Simulation summary

HSE06 + spin-orbit coupling run on ScAlSe₃ (Ama2, #40), p-type carriers finished: 300 K Seebeck coefficient when doped to 1e+18 carriers per cubic centimeter = 462 μV/K, 300 K Seebeck coefficient when doped to 1e+19 carriers per cubic centimeter = 269 μV/K, 300 K Seebeck coefficient when doped to 1e+20 carriers per cubic centimeter = 104 μV/K, 300 K Seebeck coefficient when doped to 1e+21 carriers per cubic centimeter = 28 μV/K